Computed values

HSE06 hybrid DFT gives Ir-site Cr in Sc2Ir2O7 (Fd-3m, cubic) (1 out of 8) a density of states within about 0.4 eV of the Fermi energy of 0.066 states/eV per atom, a spin polarisation near the Fermi level of -95.46 %, a net spin magnetization integrated over the cell of 3 Bohr magnetons and a maximum site-projected spin moment of 2.572 Bohr magnetons.
GGA-PBEsol predicts that Au (I4/mmm) has a density of states within about 0.4 eV of the Fermi energy of 0.279 states/eV per atom.
r2SCAN meta-GGA predicts that In-site vanadium in rock salt InSe (x_V = 25%) has a density of states within about 0.4 eV of the Fermi energy of 0.453 states/eV per atom, a spin polarisation near the Fermi level of 23.52 %, a net spin magnetization integrated over the cell of 3.027 Bohr magnetons and a maximum site-projected spin moment of 2.839 Bohr magnetons.
r2SCAN meta-GGA predicts that LaNiGa (P6_3/mmc, hexagonal) has a density of states within about 0.4 eV of the Fermi energy of 0.902 states/eV per atom.
optPBE-vdW gives a neutral H interstitial defect in LaNi6Si4 (P-6m2, hexagonal) (33-atom simulation cell) a density of states within about 0.4 eV of the Fermi energy of 0.551 states/eV per atom.
HISS predicts that a neutral H interstitial defect in SrAg2Zn (R3m, rhombohedral) (32-atom simulation cell) has a density of states within about 0.4 eV of the Fermi energy of 0.353 states/eV per atom.
rev-vdW-DF2 gives Ag substituting for Al in Ta4AlC3 (P63/mmc) (25% Ag) a density of states within about 0.4 eV of the Fermi energy of 0.323 states/eV per atom.
optB86b-vdW predicts that Ti6N2O (P-31m, trigonal) has a density of states within about 0.4 eV of the Fermi energy of 0.750 states/eV per atom.